Relaxed structures from a DFT study of Sn on Se's site in Zn4SeS3 (P-43m)

They can include metastable forms and reference structures, such as a clean host or a free molecule. Learned potentials proposed many of the starting structures, and made any amorphous part.

A periodic cell (S18Se5SnZn24, charge -2), relaxed in r2SCAN with forces of up to 0.10 eV/Å left:
48
Lattice="-5.4591 -5.4591 5.4591 -5.4591 5.4591 5.4591 -5.4591 0 -10.9182" pbc="T T T"
Zn -6.83 1.377 -6.913
Se -5.424 -0.002 -5.501
S -8.121 2.654 -5.458
Sn -10.916 5.457 -5.459
S -8.138 -2.664 -5.447
Zn -9.517 -4.051 -4.055
Zn -6.828 -1.358 -4.078
Zn -9.523 1.42 -4.064
S -13.602 -0.011 -2.772
S -2.791 0.006 -2.808
S -10.898 -2.656 -2.68
S -5.459 -2.712 -2.729
S -8.173 0.011 -2.729
S -10.92 2.646 -2.661
Zn -6.839 -4.04 -1.364
Zn -4.015 -1.405 -1.409
Zn -9.532 -1.342 -1.382
Zn -12.36 1.369 -1.366
Zn -6.85 1.416 -1.416
Zn -9.511 4.033 -1.434
Se -5.445 0.005 -0.058
S -8.187 -2.683 -0.004
S -8.189 2.71 -0.003
Se -10.933 0.005 0.052
Zn -9.539 -4.038 1.358
Zn -12.362 -1.404 1.406
Zn -6.845 -1.342 1.378
Zn -9.525 1.414 1.41
Zn -4.018 1.368 1.361
Zn -6.868 4.034 1.429
S -10.916 -2.711 2.724
S -5.478 -2.655 2.674
S -8.201 0.011 2.725
S -5.456 2.647 2.655
S -13.585 0.004 2.804
S -2.775 -0.012 2.768
Zn -6.859 -4.053 4.053
Zn -9.547 -1.358 4.075
Zn -4.079 -1.404 4.076
Zn -6.853 1.422 4.06
Zn -4.064 4.035 4.062
S -8.238 -2.665 5.443
Se -10.953 -0.002 5.496
Se -5.459 0.014 5.455
S -8.256 2.653 5.455
Zn -6.838 -1.401 6.838
Zn -9.547 1.376 6.91
Zn -6.853 4.037 6.853

A periodic cell (S18Se5SnZn24, atomic moments summing to 1.3 μB), relaxed in r2SCAN:
48
Lattice="-5.4591 -5.4591 5.4591 -5.4591 5.4591 5.4591 -5.4591 0 -10.9182" pbc="T T T"
Zn -6.823 1.359 -6.903
S -8.115 -2.677 -5.496
Se -5.431 -0.008 -5.489
S -8.101 2.674 -5.461
Zn -12.27 -1.416 -4.09
Zn -6.828 -1.359 -4.057
Zn -9.512 1.418 -4.073
Zn -9.314 -4.019 -4.037
S -10.876 -2.758 -2.763
S -13.557 0.015 -2.783
S -2.8 -0.019 -2.774
S -10.919 2.767 -2.774
S -5.469 -2.732 -2.736
S -8.184 0.012 -2.738
Zn -6.845 -4.036 -1.368
Zn -14.778 -1.405 -1.419
Zn -9.516 -1.393 -1.42
Zn -4.086 -1.405 -1.401
Zn -12.271 1.418 -1.426
Zn -6.856 1.399 -1.403
Zn -9.502 4.042 -1.415
S -8.189 -2.705 -0.002
Se -10.907 0 -0.011
Se -5.469 -0.002 0.007
S -8.187 2.715 -0.002
Zn -9.534 -4.037 1.365
Zn -12.291 -1.407 1.395
Zn -6.86 -1.395 1.418
Zn -1.595 -1.407 1.419
Zn -9.52 1.4 1.399
Zn -4.106 1.419 1.42
Zn -6.873 4.043 1.413
S -10.908 -2.731 2.731
S -8.193 0.013 2.735
S -5.5 -2.761 2.76
S -13.577 -0.02 2.768
S -2.816 0.013 2.774
S -5.456 2.768 2.769
Zn -7.066 -4.024 4.042
Zn -9.551 -1.356 4.053
Zn -4.107 -1.418 4.08
Zn -6.863 1.42 4.068
S -8.265 -2.674 5.49
Se -10.946 -0.005 5.484
Se -5.458 0.02 5.456
S -8.271 2.679 5.455
Sn -5.458 5.451 5.453
Zn -9.552 1.363 6.898

A periodic cell (S18Se5SnZn24, charge +4), relaxed in r2SCAN with forces of up to 0.12 eV/Å left:
48
Lattice="-5.4591 -5.4591 5.4591 -5.4591 5.4591 5.4591 -5.4591 0 -10.9182" pbc="T T T"
Zn -9.595 -1.51 -6.757
Zn -6.853 1.391 -6.692
S -8.104 -2.735 -5.515
Se -10.87 0.032 -5.501
Se -5.425 -0.034 -5.489
S -8.203 2.757 -5.428
Zn -12.287 -1.232 -4.084
Zn -9.492 1.367 -4.052
Zn -6.772 -1.388 -4.05
Zn -12.596 3.583 -3.777
Zn -9.008 -3.767 -3.745
S -10.965 -2.822 -2.83
S -2.743 -0.054 -2.778
S -8.15 -0.019 -2.776
S -5.427 2.684 -2.77
S -13.641 0.031 -2.71
S -10.85 2.706 -2.711
Zn -4.101 -1.414 -1.441
Zn -12.209 1.331 -1.379
Zn -6.851 1.412 -1.44
Zn -9.464 4.054 -1.368
Zn -9.291 -1.285 -1.265
Se -5.466 -0.016 -0.066
S -8.13 -2.797 -0.013
Se -10.865 -0.053 -0.006
S -8.169 2.693 -0.029
Sn -0.916 0.885 0.903
Zn -9.527 -4.08 1.339
Zn -6.834 -1.394 1.329
Zn -6.877 4.033 1.33
Zn -12.243 -1.416 1.39
Zn -9.477 1.387 1.377
Zn -4.259 1.388 1.384
S -5.386 -2.731 2.671
S -13.57 -0.054 2.75
S -8.131 -0.028 2.686
S -2.688 0.032 2.669
S -10.891 2.685 2.698
S -5.502 2.757 2.751
Zn -7.146 -3.776 3.577
Zn -3.812 3.809 3.806
Zn -9.61 -1.297 3.866
Zn -6.867 1.357 4.037
Zn -12.212 1.367 4.08
S -8.208 2.697 5.403
S -8.111 -2.803 5.507
Se -10.873 -0.079 5.458
Zn -9.518 1.33 6.789

A periodic cell (S18Se5SnZn24, charge -1, atomic moments summing to 0.6 μB), relaxed in r2SCAN:
48
Lattice="-5.4591 -5.4591 5.4591 -5.4591 5.4591 5.4591 -5.4591 0 -10.9182" pbc="T T T"
Zn -6.94 -1.319 -9.411
Zn -6.862 1.41 -6.886
Sn -10.915 -5.445 -5.453
Se -10.912 0.024 -5.457
Se -5.468 0.001 -5.503
S -8.156 2.735 -5.47
S -8.167 -2.718 -5.435
Zn -6.849 -1.377 -4.07
Zn -9.519 1.446 -4.074
Zn -9.412 -4.135 -3.963
S -13.531 0.028 -2.812
S -2.826 -0.022 -2.847
S -10.887 -2.715 -2.717
S -5.463 -2.72 -2.726
S -8.189 0.019 -2.747
S -10.918 2.726 -2.702
Zn -14.876 -1.312 -1.487
Zn -9.528 -1.36 -1.406
Zn -4.042 -1.401 -1.407
Zn -12.309 1.409 -1.38
Zn -6.853 1.406 -1.421
Zn -9.505 4.043 -1.4
Zn -6.815 -4.027 -1.336
S -8.185 -2.681 0
Se -10.919 0.007 0.028
Se -5.45 0.014 -0.031
S -8.179 2.706 0
Zn -9.555 -4.028 1.335
Zn -12.322 -1.404 1.409
Zn -6.844 -1.352 1.399
Zn -9.517 1.411 1.415
Zn -4.061 1.415 1.381
Zn -6.857 4.045 1.402
S -10.901 -2.718 2.729
S -5.481 -2.71 2.701
S -8.18 0.028 2.74
S -5.446 2.733 2.714
S -13.543 -0.023 2.841
S -2.838 0.028 2.814
Zn -6.949 -4.13 3.952
Zn -9.518 -1.371 4.07
Zn -4.102 -1.435 4.103
Zn -6.847 1.445 4.075
S -8.205 -2.718 5.431
Se -10.902 0.005 5.5
S -8.206 2.738 5.47
Zn -6.813 -1.435 6.813
Zn -9.502 1.413 6.883

A periodic cell (S18Se5SnZn24, charge +1, atomic moments summing to 1.8 μB), relaxed in r2SCAN:
48
Lattice="-5.4591 -5.4591 5.4591 -5.4591 5.4591 5.4591 -5.4591 0 -10.9182" pbc="T T T"
Zn -6.835 1.376 -6.862
Zn -9.537 -1.389 -6.837
S -8.158 -2.702 -5.472
Se -5.442 -0.004 -5.468
S -8.157 2.709 -5.454
Zn -9.503 1.386 -4.062
Zn -6.832 -1.373 -4.047
Zn -9.372 -3.914 -3.92
Zn -12.452 3.912 -3.922
S -2.758 -0.006 -2.754
S -10.927 -2.702 -2.711
S -5.459 -2.728 -2.731
S -13.626 0.01 -2.745
S -8.179 0.004 -2.729
S -10.896 2.706 -2.71
Zn -6.843 -4.036 -1.382
Zn -9.499 -1.373 -1.386
Zn -4.08 -1.394 -1.403
Zn -12.304 1.378 -1.377
Zn -6.86 1.414 -1.41
Zn -9.501 4.059 -1.389
S -8.189 -2.719 -0.002
Se -10.907 0.002 0.012
Se -5.469 0.002 -0.016
S -8.188 2.723 -0.003
Zn -9.534 -4.036 1.379
Zn -12.297 -1.393 1.4
Zn -6.877 -1.373 1.382
Zn -9.516 1.414 1.405
Zn -4.073 1.379 1.375
Zn -6.877 4.06 1.385
S -10.917 -2.727 2.727
S -5.446 -2.702 2.706
S -8.198 0.004 2.724
S -2.749 0.007 2.739
S -5.482 2.707 2.705
S -13.618 -0.005 2.75
Zn -7.004 -3.914 3.915
Zn -3.923 3.913 3.917
Zn -9.544 -1.374 4.044
Zn -6.873 1.385 4.058
S -8.217 2.709 5.449
Sn -5.458 -5.45 5.455
S -8.218 -2.703 5.466
Se -10.935 -0.005 5.462
Se -5.459 0.017 5.458
Zn -6.84 -1.389 6.834
Zn -9.542 1.375 6.855

A periodic cell (S18Se5SnZn24, charge +3, atomic moments summing to 0.6 μB), relaxed in r2SCAN:
48
Lattice="-5.4591 -5.4591 5.4591 -5.4591 5.4591 5.4591 -5.4591 0 -10.9182" pbc="T T T"
Zn -7.051 -1.511 -9.324
Zn -9.605 -1.451 -6.755
Zn -6.928 1.32 -6.736
S -8.081 -2.693 -5.507
Se -5.422 -0.019 -5.486
S -8.21 2.741 -5.413
Sn -11.503 -4.609 -4.873
Zn -6.758 -1.372 -4.038
Zn -12.329 -1.337 -4.043
Zn -9.539 1.374 -4.043
Zn -8.994 -3.79 -3.804
S -10.979 -2.911 -2.82
S -2.745 -0.059 -2.779
S -8.169 -0.02 -2.77
S -10.906 2.749 -2.752
S -5.427 2.687 -2.763
S -13.655 0.017 -2.695
Zn -4.075 -1.429 -1.393
Zn -12.229 1.377 -1.409
Zn -6.862 1.406 -1.437
Zn -9.507 4.031 -1.391
Zn -9.358 -1.35 -1.328
Se -5.462 0.004 -0.062
S -8.138 -2.794 -0.027
Se -10.878 -0.049 -0.036
S -8.18 2.701 -0.032
Zn -9.525 -4.076 1.341
Zn -6.856 -1.367 1.309
Zn -6.869 4.031 1.332
Zn -12.244 -1.416 1.383
Zn -9.485 1.377 1.374
Zn -4.196 1.319 1.462
S -5.401 -2.685 2.637
S -8.146 -0.025 2.707
S -10.879 2.691 2.714
S -13.57 -0.058 2.756
S -5.508 2.744 2.754
S -2.858 -0.013 2.852
Zn -7.099 -3.791 3.55
Zn -3.824 3.801 3.823
Zn -9.567 -1.354 3.922
Zn -12.2 1.357 4.087
Zn -6.878 1.376 4.076
S -8.101 -2.904 5.529
Se -10.843 -0.073 5.476
Se -5.492 -0.002 5.489
S -8.169 2.743 5.459
Zn -9.486 1.376 6.812

A periodic cell (S18Se5SnZn24, charge +4), relaxed in r2SCAN with forces of up to 0.37 eV/Å left:
48
Lattice="-5.4591 -5.4591 5.4591 -5.4591 5.4591 5.4591 -5.4591 0 -10.9182" pbc="T T T"
Zn -7.04 -1.619 -9.206
S -8.188 0.003 -8.125
Zn -9.257 3.811 -7.007
Zn -9.456 -1.342 -6.716
Zn -6.85 1.359 -6.739
S -8.188 -2.791 -5.443
Se -5.459 -0.056 -5.41
Se -10.928 -0.039 -5.389
S -8.193 2.699 -5.368
Zn -12.292 -1.419 -3.997
Zn -6.872 -1.416 -4.02
Zn -9.525 1.344 -4.009
Zn -4.268 1.433 -4.015
Zn -9.292 -3.858 -3.786
S -10.949 -2.795 -2.675
S -8.19 -0.042 -2.694
S -10.877 2.705 -2.676
S -13.599 -0.016 -2.642
S -2.704 -0.022 -2.641
S -5.522 2.712 -2.623
Zn -9.613 -1.33 -1.449
Zn -4.183 -1.514 -1.281
Zn -6.908 1.335 -1.332
Zn -12.228 1.355 -1.308
Zn -9.507 4.028 -1.321
S -8.2 2.681 0.049
S -8.188 -2.776 0.08
Se -10.891 -0.049 0.088
Se -5.459 -0.016 0.066
Zn -6.849 -4.106 1.406
Zn -12.31 -1.418 1.446
Zn -6.851 3.896 1.424
Zn -6.93 -1.246 1.466
Zn -9.514 1.381 1.453
Zn -4.113 1.367 1.487
S -10.926 2.708 2.748
S -5.475 -2.823 2.83
S -13.672 -0.055 2.763
S -5.467 2.717 2.837
S -8.212 0.021 2.852
Zn -9.416 -1.558 4.001
Zn -12.278 1.33 3.974
Zn -6.836 1.365 4.166
Sn -6.537 -4.467 4.632
Se -10.864 -0.06 5.504
S -8.156 2.753 5.511
S -8.189 -2.783 5.559
Zn -9.38 1.355 6.913

A periodic cell (S18Se5SnZn24, charge +3, atomic moments summing to 0.6 μB), relaxed in r2SCAN:
48
Lattice="-5.4591 -5.4591 5.4591 -5.4591 5.4591 5.4591 -5.4591 0 -10.9182" pbc="T T T"
Zn -7.072 -1.507 -9.236
S -8.235 0.06 -8.119
Zn -9.558 -1.344 -6.791
Zn -6.837 1.408 -6.806
S -8.19 -2.71 -5.493
Se -5.449 0.001 -5.434
Se -10.912 0.054 -5.434
S -8.181 2.771 -5.448
Zn -12.249 -1.357 -4.071
Zn -9.506 1.437 -4.053
Zn -6.873 -1.359 -4.041
Zn -9.259 -3.783 -3.816
S -13.58 0.058 -2.764
S -10.939 -2.732 -2.726
S -5.483 -2.722 -2.749
S -8.205 0.029 -2.745
S -10.902 2.774 -2.727
S -2.52 -0.092 -2.517
Zn -14.706 -1.526 -1.623
Zn -6.867 -4.042 -1.415
Zn -4.174 -1.442 -1.364
Zn -9.525 -1.344 -1.412
Zn -12.263 1.418 -1.373
Zn -6.908 1.432 -1.425
Zn -9.516 4.097 -1.382
S -8.167 -2.684 -0.025
Se -10.904 0.02 0.001
Se -5.47 0.057 -0.037
S -8.212 2.747 -0.01
Zn -9.727 -3.787 1.193
Zn -6.863 -1.313 1.343
Zn -6.823 4.018 1.299
Zn -12.304 -1.338 1.388
Zn -9.53 1.427 1.39
Zn -4.05 1.359 1.362
S -5.416 -2.651 2.689
S -13.663 0.005 2.722
S -8.218 -0.004 2.701
S -5.487 2.696 2.728
S -10.943 -2.679 2.752
Zn -7.215 -3.487 3.712
Zn -9.58 -1.31 4.049
Zn -6.89 1.292 4.044
Sn -6.163 4.872 4.76
S -8.19 2.707 5.438
S -8.234 -2.641 5.506
Se -10.944 0.049 5.467
Zn -9.543 1.355 6.88

A periodic cell (S18Se5SnZn24, charge +2, atomic moments summing to 1.2 μB), relaxed in r2SCAN with forces of up to 0.11 eV/Å left:
48
Lattice="-5.4591 -5.4591 5.4591 -5.4591 5.4591 5.4591 -5.4591 0 -10.9182" pbc="T T T"
Zn -9.574 -1.435 -6.792
Zn -6.89 1.379 -6.805
S -8.191 -2.745 -5.452
Se -5.496 -0.036 -5.485
S -8.239 2.739 -5.416
Zn -12.287 -1.391 -4.043
Zn -6.846 -1.414 -4.041
Zn -9.555 1.356 -4.035
Zn -9.344 -3.916 -3.847
S -2.818 -0.062 -2.85
S -8.193 -0.019 -2.751
S -5.459 2.699 -2.755
S -10.947 -2.715 -2.656
S -10.942 2.696 -2.708
Zn -9.471 -1.378 -1.364
Zn -4.096 -1.421 -1.414
Zn -6.883 1.398 -1.441
Zn -9.533 4.04 -1.389
Zn -12.304 1.36 -1.342
Se -5.467 0.012 -0.058
S -8.17 -2.765 -0.023
Se -10.903 -0.022 0.016
S -8.205 2.695 -0.029
Zn -9.583 -4.053 1.305
Zn -6.88 -1.359 1.311
Zn -6.885 4.027 1.324
Zn -12.295 -1.391 1.405
Zn -4.118 1.342 1.391
Zn -9.509 1.388 1.402
Zn -1.618 -1.595 1.6
S -5.426 -2.677 2.627
S -8.177 -0.035 2.722
S -10.917 2.697 2.721
S -5.503 2.72 2.718
S -13.627 -0.035 2.764
S -2.809 -0.001 2.795
Zn -7.043 -3.919 3.585
Zn -3.825 3.789 3.791
Zn -9.526 -1.43 3.988
Zn -12.264 1.37 4.077
Zn -6.881 1.361 4.06
Se -10.878 -0.079 5.447
S -8.215 2.701 5.434
S -8.064 -2.88 5.49
Se -5.488 -0.007 5.467
Sn -5.881 -5.069 5.68
Zn -9.539 1.356 6.811
S -8.201 0.007 8.194

A periodic cell (S18Se5SnZn24, charge +3, atomic moments summing to 0.6 μB), relaxed in r2SCAN:
48
Lattice="-5.4591 -5.4591 5.4591 -5.4591 5.4591 5.4591 -5.4591 0 -10.9182" pbc="T T T"
S -8.236 0.001 -8.066
Zn -9.284 3.832 -7.009
Zn -9.492 -1.388 -6.72
Zn -6.877 1.343 -6.735
S -8.181 -2.783 -5.43
Se -10.928 -0.041 -5.383
Se -5.454 -0.045 -5.382
S -8.205 2.715 -5.367
Zn -12.29 -1.427 -3.999
Zn -6.885 -1.405 -4.003
Zn -9.571 1.386 -3.99
Zn -4.226 1.427 -3.984
Zn -9.282 -3.872 -3.79
S -10.969 2.793 -2.762
S -10.942 -2.811 -2.665
S -13.62 -0.016 -2.667
S -8.215 -0.025 -2.687
S -2.672 -0.054 -2.574
S -5.5 2.752 -2.642
Zn -9.58 -1.375 -1.413
Zn -12.258 1.408 -1.383
Zn -6.908 1.381 -1.368
Zn -9.573 4.009 -1.353
Zn -4.197 -1.556 -1.262
Se -10.911 -0.019 0.028
Se -5.438 0.049 0.004
S -8.238 2.682 0.036
S -8.145 -2.8 0.108
Zn -12.303 -1.388 1.419
Zn -1.523 -1.33 1.431
Zn -6.818 -1.235 1.444
Zn -6.881 3.89 1.425
Zn -9.536 1.357 1.452
Zn -4.091 1.371 1.515
Zn -6.81 -4.121 1.588
S -5.405 -2.688 2.692
S -13.677 -0.071 2.775
S -8.215 -0.022 2.811
S -10.952 2.687 2.756
S -5.487 2.709 2.84
Zn -12.292 1.308 4.025
Zn -9.374 -1.581 4.058
Zn -6.862 1.321 4.143
Sn -6.496 -4.798 4.911
Se -10.877 -0.075 5.526
S -8.166 2.704 5.471
S -8.114 -2.863 5.575
Zn -9.387 1.407 6.903

A periodic cell (S18Se5SnZn24, charge +2, atomic moments summing to 1.2 μB), relaxed in r2SCAN with forces of up to 0.17 eV/Å left:
48
Lattice="-5.4591 -5.4591 5.4591 -5.4591 5.4591 5.4591 -5.4591 0 -10.9182" pbc="T T T"
Zn -9.547 -1.384 -6.804
Zn -6.826 1.412 -6.845
S -8.137 -2.679 -5.478
Se -5.455 0.011 -5.469
S -8.191 2.741 -5.453
Sn -10.788 5.398 -5.374
Zn -12.256 -1.399 -4.097
Zn -9.513 1.379 -4.059
Zn -6.836 -1.34 -4.038
Zn -9.297 -3.841 -3.863
S -2.76 -0.065 -2.758
S -13.578 0.025 -2.768
S -10.911 2.809 -2.796
S -10.904 -2.686 -2.694
S -8.191 0.019 -2.728
S -5.441 2.719 -2.715
Zn -6.826 -4.044 -1.392
Zn -4.137 -1.413 -1.404
Zn -12.267 1.413 -1.378
Zn -6.862 1.404 -1.398
Zn -9.502 4.094 -1.381
Zn -9.471 -1.354 -1.35
S -8.171 -2.747 0.009
Se -10.908 0.011 0.003
Se -5.487 -0.027 0.009
S -8.209 2.72 -0.022
Zn -6.865 4.027 1.331
Zn -9.544 -4.045 1.368
Zn -12.265 -1.414 1.398
Zn -6.875 -1.408 1.41
Zn -9.515 1.403 1.403
Zn -4.12 1.36 1.383
Zn -1.703 -1.561 1.573
S -13.614 -0.012 2.729
S -8.176 -0.002 2.736
S -10.931 2.728 2.706
S -5.481 2.718 2.702
S -5.434 -2.802 2.792
S -2.774 0.035 2.769
Zn -7.201 -3.846 3.788
Zn -9.529 -1.366 4.045
Zn -6.869 1.393 4.059
S -8.239 2.713 5.431
S -8.198 -2.743 5.492
Se -10.922 -0.012 5.455
Se -5.463 0.028 5.452
Zn -9.521 1.35 6.833
Zn -9.321 -1.563 9.276

A periodic cell (S18Se5SnZn24, charge +4), relaxed in r2SCAN:
48
Lattice="-5.4591 -5.4591 5.4591 -5.4591 5.4591 5.4591 -5.4591 0 -10.9182" pbc="T T T"
S -8.173 0.007 -8.138
Zn -9.252 3.802 -7.011
Zn -9.437 -1.335 -6.724
Zn -6.832 1.358 -6.745
S -8.184 -2.787 -5.445
Se -5.457 -0.064 -5.407
Se -10.922 -0.047 -5.392
S -8.189 2.689 -5.374
Zn -12.301 -1.408 -3.991
Zn -6.865 -1.422 -4.012
Zn -9.518 1.337 -4.009
Zn -4.27 1.429 -4.012
Zn -9.296 -3.864 -3.797
Zn -12.508 3.812 -3.739
S -10.945 -2.789 -2.682
S -8.183 -0.047 -2.692
S -10.874 2.698 -2.676
S -13.611 -0.007 -2.638
S -2.702 0.002 -2.627
S -5.522 2.719 -2.625
Zn -9.608 -1.332 -1.445
Zn -4.184 -1.515 -1.271
Zn -6.909 1.345 -1.336
Zn -12.228 1.355 -1.308
Zn -9.508 4.029 -1.325
S -8.188 -2.769 0.082
Se -10.892 -0.051 0.087
Se -5.46 -0.009 0.059
S -8.207 2.685 0.051
Zn -6.862 -4.116 1.424
Zn -12.313 -1.423 1.438
Zn -6.868 3.897 1.436
Zn -6.922 -1.247 1.464
Zn -9.526 1.386 1.452
Zn -4.111 1.368 1.482
S -5.481 -2.816 2.82
S -13.675 -0.059 2.757
S -8.214 0.027 2.841
S -10.928 2.705 2.763
S -5.467 2.716 2.835
Zn -9.424 -1.539 4
Zn -12.3 1.333 3.984
Zn -6.828 1.355 4.159
Sn -6.504 -4.464 4.67
Se -10.884 -0.063 5.504
S -8.153 2.744 5.505
S -8.19 -2.771 5.556
Zn -9.387 1.344 6.891

A periodic cell (S36Se11SnZn48, charge -2), relaxed in r2SCAN:
96
Lattice="5.4591 10.9182 5.4591 5.4591 5.4591 -10.9182 -5.4591 10.9182 -5.4591" pbc="T T T"
Zn 1.403 17.781 -14.972
Zn 1.398 14.973 -12.347
Se 0.009 10.914 -10.92
Se 5.46 10.897 -10.916
S 2.733 13.633 -10.922
Se 0 16.378 -10.929
Se 5.46 16.356 -10.915
S 2.739 19.119 -10.902
Se 5.46 21.845 -10.915
Zn 4.056 9.48 -9.521
Zn 1.406 12.305 -9.523
Zn -1.406 14.973 -9.539
Zn 4.06 14.951 -9.531
Zn 1.402 17.768 -9.531
Zn 4.061 20.459 -9.51
Zn 6.851 23.275 -9.523
S 2.723 10.91 -8.187
S 0.001 13.64 -8.212
S 5.453 13.628 -8.192
S 2.739 16.368 -8.204
S 5.456 19.107 -8.205
S 2.705 21.823 -8.175
S 5.461 8.253 -8.118
S 5.45 24.503 -8.124
Zn 4.053 6.859 -6.888
Zn 1.378 9.513 -6.863
Zn -1.43 12.317 -6.864
Zn 4.051 12.3 -6.868
Zn 1.4 14.952 -6.894
Zn 6.885 14.964 -6.863
Zn 4.082 17.757 -6.874
Zn 6.845 20.453 -6.872
Zn 6.859 9.551 -6.827
Zn 1.387 20.415 -6.848
Zn 4.049 23.212 -6.831
S 2.704 8.181 -5.456
Se -0.012 10.919 -5.457
S 2.723 13.637 -5.465
S 8.117 13.575 -5.453
S -2.66 13.712 -5.456
Se 0.026 16.364 -5.505
Se 5.471 16.366 -5.46
S 2.749 19.086 -5.482
S 8.13 19.161 -5.464
Se -0.004 5.456 -5.449
Se 5.413 10.905 -5.432
Zn 1.393 6.847 -4.051
Zn -1.431 9.514 -4.06
Zn 4.024 9.493 -4.058
Zn 1.387 12.309 -4.055
Zn 6.819 12.29 -4.051
Zn -1.369 15.011 -4.059
Zn 4.071 14.957 -4.073
Zn 9.5 14.967 -4.055
Zn 1.408 17.748 -4.099
Zn 6.903 17.763 -4.061
Zn 4.095 20.417 -4.084
S 2.745 16.364 -2.753
S 0.006 19.033 -2.802
S 2.801 21.824 -2.795
S 2.729 5.453 -2.735
S -0.005 8.174 -2.724
S 5.453 8.178 -2.735
S -2.666 10.923 -2.665
S 2.715 10.909 -2.719
S 5.436 13.629 -2.708
S 0.015 13.661 -2.72
S -2.72 16.383 -2.718
S 8.122 16.366 -2.657
S 5.467 19.089 -2.74
Zn 1.396 4.022 -1.401
Zn -1.4 6.829 -1.399
Zn 4.049 6.842 -1.408
Zn 1.387 9.493 -1.398
Zn -1.375 12.317 -1.374
Zn 4.046 12.298 -1.376
Zn 1.408 15.001 -1.398
Zn 6.833 14.959 -1.362
Zn -1.392 17.813 -1.391
Zn 4.086 17.755 -1.408
Zn 1.403 20.426 -1.418
S 2.726 8.17 -0.005
Se 5.459 10.906 0.012
S 2.713 13.648 -0.003
S 8.176 13.629 0.01
S 2.791 19.044 -0.007
Sn 0.007 21.814 0.008
Zn 1.401 6.837 1.401
Zn 4.057 9.504 1.426
Zn 1.389 12.295 1.389
Zn 6.856 12.303 1.447
Zn 4.045 14.994 1.387
S 2.683 10.905 2.682
S 5.454 13.703 2.672
S 2.717 16.381 2.718
Zn 4.074 12.32 4.073

A periodic cell (S36Se11SnZn48, atomic moments summing to 1.2 μB), relaxed in r2SCAN:
96
Lattice="5.4591 10.9182 5.4591 5.4591 5.4591 -10.9182 -5.4591 10.9182 -5.4591" pbc="T T T"
S 2.722 10.932 -13.649
Zn 1.39 14.974 -12.329
Se -0.023 10.957 -10.935
S 2.727 13.639 -10.934
Se 0 16.383 -10.93
S 2.72 19.114 -10.926
Se 5.46 21.853 -10.907
Zn 4.061 9.499 -9.54
Zn 1.411 12.318 -9.522
Zn -1.399 14.979 -9.532
Zn 4.044 14.967 -9.532
Zn 1.4 17.782 -9.523
Zn 6.819 17.791 -9.547
Zn 4.036 20.445 -9.534
Zn 6.85 23.254 -9.508
S 8.104 16.358 -8.254
S 5.489 8.169 -8.226
S -2.669 10.944 -8.215
S 2.723 10.903 -8.203
S 5.436 13.632 -8.206
S 0.029 13.672 -8.202
S 2.731 16.384 -8.203
S 5.436 19.125 -8.208
S 2.705 21.836 -8.202
S 5.429 24.588 -8.205
Zn 4.076 6.857 -6.89
Zn 1.388 9.512 -6.871
Zn 6.853 9.517 -6.881
Zn -1.353 12.346 -6.866
Zn 4.038 12.31 -6.877
Zn 1.415 14.999 -6.857
Zn 6.825 14.974 -6.882
Zn 4.046 17.786 -6.882
Zn 9.325 17.772 -6.868
Zn 1.381 20.435 -6.869
Zn 6.809 20.48 -6.888
Zn 4.025 23.245 -6.879
S 2.728 8.176 -5.478
Se 0.013 10.923 -5.456
Se 5.434 10.899 -5.479
S 2.726 13.646 -5.464
S 8.121 13.606 -5.485
S -2.656 13.702 -5.472
Se 0.036 16.404 -5.45
Se 5.436 16.375 -5.477
S 2.726 19.115 -5.474
S 8.098 19.169 -5.459
Se 0 5.439 -5.427
S -2.646 8.137 -5.419
Zn 1.421 6.851 -4.052
Zn 4.042 9.503 -4.07
Zn 6.804 12.29 -4.057
Zn 4.048 14.973 -4.072
Zn 6.815 17.788 -4.078
Zn 4.077 20.43 -4.095
Zn -1.348 9.512 -4.034
Zn -3.846 12.316 -4.023
Zn 1.408 12.321 -4.046
Zn 9.334 14.922 -4.019
Zn -1.358 15.012 -4.049
Zn 1.417 17.797 -4.042
S 2.743 5.453 -2.722
S 0.038 8.172 -2.707
S 5.451 8.183 -2.736
S -2.638 10.89 -2.659
S 2.73 10.91 -2.726
S 5.434 13.641 -2.727
S 0.017 13.663 -2.719
S -2.71 16.39 -2.72
S 2.738 16.378 -2.728
S 8.12 16.395 -2.706
S 0.04 19.14 -2.697
S 5.438 19.111 -2.73
Zn 1.389 4.045 -1.413
Zn -1.386 6.846 -1.397
Zn 4.067 6.852 -1.389
Zn 1.425 9.506 -1.376
Zn -1.366 12.336 -1.369
Zn 4.04 12.308 -1.388
Zn 1.405 15.003 -1.391
Zn 6.824 14.951 -1.375
Zn 4.092 17.735 -1.4
Zn -1.373 17.798 -1.394
Zn 1.603 20.393 -1.401
Sn 0.001 0.034 -0.004
Se 0.014 5.452 0.003
S 2.757 8.184 0.023
Se -0.001 10.902 0
Se 5.467 10.926 0.008
S 8.178 13.644 0.007
S 2.716 13.654 -0.003
Zn 1.414 6.855 1.409
Zn 4.082 9.534 1.421
Zn 6.848 12.326 1.429
Zn 4.034 14.964 1.415
S 5.419 13.632 2.756
